Calculated properties

Br2CrO (C2/m) | r²SCANh | band gap by r2SCANh 1.00 eV | excess of the least direct gap over the band gap by r2SCANh 0.04 eV